{"formula": "magnesium tungsten boride MgWB4", "sg": "P6/mmm, hexagonal", "xc": "DFT (r2SCAN)", "permittivity at 633 nm (ε1)": -4.8, "permittivity at 633 nm (ε2)": 15}
{"formula": "palladium zinc phosphide Pd5Zn2P", "sg": "Pbam, orthorhombic", "xc": "DFT (r2SCAN)", "reflectance (450 nm) [%]": 51, "reflectance (550 nm) [%]": 58, "reflectance (633 nm) [%]": 59, "reflectance (650 nm) [%]": 59}
{"formula": "Cs2KPuO5", "sg": "Immm", "xc": "r2SCAN+U", "electrons per atom (filled shells, Pu 5f)": 4.8, "band centre from the valence band top (filled shells, Pu 5f) [eV]": -1.82, "electrons per atom (filled shells, O 2p)": 4.7, "band centre from the valence band top (filled shells, O 2p) [eV]": -1.93}
{"formula": "Sc4Pt2ZnGa intermetallic", "sg": "R-3m, rhombohedral", "xc": "DFT (r2SCAN)", "remark": "metallic, and in good metals electrons carry most of the heat", "bulk over shear modulus": 2.40, "longitudinal sound speed [km/s]": 4.73, "transverse sound speed [km/s]": 2.45, "mean sound speed [km/s]": 2.74, "Debye temperature [K]": 311, "minimum lattice thermal conductivity [W/(m K)]": 0.78}